DFT results

When the reaction Ga(OH)* + 2 F* → Ga vacancy + GaF2(OH)(g) at a top Ga atom (originally bonded to 3 F and 2 O) on F-terminated β-Ga₂O₃(010) (11.6 F/nm²) (1.37 nm² cell) is calculated with RPBE//r²SCAN+rVV10 (remark: not checked against measurements; the surface is metastable, as it has a lower form), the energy to desorb the etch product is 2.42 eV.

We ran r²SCAN ΔSCF on r²SCAN+rVV10 geometries on an N atom (in C6H18N3Ti; bonded to 2 C and Ti) of the adsorbed product of the step Ti(NMe2)4 → Ti(NMe2)3* + NMe2* on bare (110)-oriented tungsten surface (coverage 0.88 per nm²) (remark: its lab check passed, but had no case like this; the product may have lower forms) and found that its N 1s XPS peak position on a Fermi-referenced binding-energy scale calibrated with one measured line is 397.74 eV.

When tricarbonyl(trimethylenemethane)ruthenium adsorbed on a full inhibitor layer of butylphosphonic acid (bound by BuPO3H2 + H* → PC4H10O3* + H2; 5.1 per nm²), less one molecule per cell, on Si(100)-(2×1):H with one H per dimer atom (1.18 nm² cell) is calculated with optB88-vdW//r²SCAN+rVV10 (remark: not checked against measurements), the molecular adsorption energy, E(surface + molecule) − E(surface) − E(molecule) is -0.79 eV.

We ran harmonic transition-state theory on rev-vdW-DF2 on Zn(C₂H₅)(a) + RhF₆(a) → Zn(C₂H₅)F(a) + RhF₅(a) on a Rh(111) surface (remark: this method missed its lab check on barriers; the saddle is only one stage's, and another may be higher; a lower minimum than the products' lies just after the saddle; DFT didn't follow the whole path) and found that its log10 of the reverse rate coefficient in s⁻¹ per surface site at 300 °C, for unit coverages of the reacting species is 1.3.

We ran r²SCAN + SOC + Boltzmann transport with a constant relaxation time on LuRe2 (space group P63/mmc) (r2SCAN structure) (remark: the same calculation in r2SCAN missed its lab check on Hall coefficients for a constant mean free path; the mean Hall coefficient's sign depends on the scattering that is assumed) and found that its ordinary Hall effect (OHE) coefficient in a weak a-axis magnetic field at 295 K (negative for electrons) is 2.11 ×10⁻¹⁰ m³/C, its low-field ordinary RH (295 K, H ∥ c) is 6.28 ×10⁻¹⁰ m³/C and its orientationally averaged weak-field ordinary Hall coefficient at 295 K is 3.50 ×10⁻¹⁰ m³/C.

We ran r²SCAN+rVV10 on the reaction InBr* + F* + HBr(g) → InBr2* + HF(g) at a top In atom (originally bonded to 3 O and 3 F) on bixbyite-structure In₂O₃(111) fluorinated to 3.4 F per nm² (1.78 nm² cell) (remark: not checked against measurements; a state may be metastable) and found that its energy of reaction for ligand uptake is -0.44 eV.

We ran GGA-PBEsol on an Ag monomer on Ti(0001) (unreacted with the surface) (remark: the same calculation in r2SCAN+rVV10 missed its lab check; the program warned about an electronic state; the slab's magnetism may be an artefact) and found that its energy released on adsorbing a free atom from vacuum (positive if exothermic) is 3.29 eV.

When Mn interstitial migration in zirconium(III) nitride (space group Fm3̄m, No. 225) is calculated with r²SCAN, the QB(Mn, TS) from Bader charge analysis is -0.03 e, the local magnetic moment on Mn in the transition state is 0.0 Bohr magnetons, the transition-state relaxation volume is 17.3 Å^3, the minimum Mn-N distance at the transition state is 1.86 Å and the minimum Mn-Zr distance at the transition state is 2.00 Å.

We ran r²SCAN+rVV10 on H₂O₂ on hydroxylated rutile SnO₂(110) (4.7 terminal OH, 4.7 bridging OH per nm²) (coverage 0.78 per nm², intact) and found that its net Bader charge of the adsorbate is -0.02 e and its ΔE_vac on adsorption is 0.49 eV.

We ran r²SCAN-D4//ωB97X-D3(BJ) on the gas-phase dissociative ionization e⁻ + TiCp(OMe)2 → TiCp(OMe) + OCH3⁺ (rearranged) + 2 e⁻ (remark: not checked against measurements) and found that its minimum energy thermochemically required for the reaction at 0 K is 11.82 eV.

When one Sn atom on free-standing monolayer 1H-WSe2 with a vacancy of one W and three of its Se neighbours (cut from the upper face) is calculated with r²SCAN+rVV10 (remark: this method missed its lab check), the E_ads at the most favorable site, referenced to the isolated atom, positive for binding is 3.13 eV, the energy at the penetration transition state, referenced to the free atom is -2.54 eV, the adsorption energy at the most stable site relative to bulk Sn, negative if more stable than the bulk is 0.26 eV, the transition-state energy for passing through the sheet, relative to bulk Sn is 0.86 eV, the ΔE at the most stable site, relative to an adatom on the defect-free sheet is -2.15 eV and the transition-state energy for passing through the sheet, relative to an adatom on the pristine sheet is -1.55 eV.

When atomic Cl adsorbed on bare RuO2(110) (coverage 0.85 per nm²) is calculated with r²SCAN+rVV10 (remark: the slab's magnetism is unchecked; the slab's magnetism is probably much exaggerated), the net Bader charge of the adsorbate is -0.43 e, the Φ(with adsorbate) − Φ(without adsorbate) is 0.51 eV and the unsigned net spin moment of the adsorbate by Hirshfeld population analysis is 0.15 Bohr magnetons.